At the HISS level, interstitial hydrogen near the interface between amorphous SiO2 and monolayer MoS2 (interface 1, 0.4 Å deep in monolayer MoS2, binds 1 O when in charge state +1 and 1 S when in charge state -1) (remark: one site in one model; shallow levels aren't counted; its depth differs with its charge) shows a stable charge with the Fermi level at the VBM of monolayer MoS2 of 1 e and a stable charge with the Fermi level at the CBM of monolayer MoS2 of -1 e.